First-principles data

Task: estimate the TASK result for an N vacancy with added 2 H near the interface of Al2O3 on GaN(0001) (1.5 Å into the GaN from interface 1, the Ga face, (0001), of GaN against Al2O3) (remark: one site in one model; one charge is only metastable; an unsure charge correction; the same calculation in HSE06 missed its lab check).
Answer: Et − Ev (-1/-3), GaN 3.61 eV and Et − Ev (-2/-3), GaN 3.46 eV

Q: What does DFT (r2SCAN) give for a near-interface V_Ga for SiO₂ on polar-face GaN (5.9 Å into the GaN from interface 1, the Ga face, (0001), of GaN against SiO2, at a site bonded to 4 N) (remark: one site in one model; the defect moves or rebonds away from this site; the same calculation in HSE06 missed its lab check)?
A: The Et − Ev (+2/0), GaN is 0.04 eV.

Q: What does DFT (r2SCAN) give for an H interstitial defect near the Si₃N₄–GaN(11̄00) interface (2.2 Å into the GaN from interface 2, bonded to 1 N at charge +1, bonded to 3 Ga at charge -1) (remark: one site in one model; one charge is only metastable; its rebonding leaves an atom further out short of a bond; the same calculation in HSE06 missed its lab check)?
A: The Et − Ev (+1/-1), GaN is 2.39 eV.

Task: estimate the TASK result for a V_N–O pair near the HfO₂/GaN(0001) heterointerface (1.5 Å into the GaN from interface 1, the Ga face, (0001), of GaN against HfO2) (remark: one site in one model; its depth differs with its charge; the same calculation in HSE06 missed its lab check).
Answer: Et − Ev (+1/-1), GaN 2.81 eV